First-principles data

α-MoB2, (0001) in-plane biaxial strain of -2% | r2SCAN | DOS within ~0.2 eV of EF 0.479 states/eV per atom | ⟨vF⟩ 6.665 10⁵ m/s | energy difference ΔE with respect to the unstrained lattice 12.15 meV/atom | mean in-plane stress (negative in compression) -11.77 GPa
dhcp Al [P63/mmc, hexagonal] | PBE | DOS within ~0.2 eV of EF 0.414 states/eV per atom | ΔE vs. FCC 13.67 meV/atom
rhombohedral Ti2ZrHfN4 [R3m, rhombohedral], (0001) in-plane biaxial strain of +3% | WC | DOS within ~0.2 eV of EF 0.371 states/eV per atom
Mn3Co3Pt2 [P4mm], -1% biaxial strain in the (001) plane | LDA (remark: not the ground state) | DOS within ~0.2 eV of EF 1.258 states/eV per atom | spin polarization near the Fermi level -23.03 % | largest single-site spin moment (m_max) 3.305 μB
monoclinic HfCaH6 [C2/m, monoclinic] | PBEsol (remark: doubtful) | DOS within ~0.2 eV of EF 0.026 states/eV per atom
HfAl [P-6m2], +1% uniaxial strain along [1-100] | MS2 | DOS within ~0.2 eV of EF 1.067 states/eV per atom | ⟨vF⟩ 3.780 10⁵ m/s
rhombohedral HfSrP2 [R-3m, rhombohedral], at 1.5 GPa | LAK | DOS within ~0.2 eV of EF 0.083 states/eV per atom
TiMo2Si6 [C222], +4.5% shear strain between [010] and [001] | LDA | DOS within ~0.2 eV of EF 0.376 states/eV per atom | energy difference ΔE with respect to the unstrained lattice 12.75 meV/atom | shear stress 6.816 GPa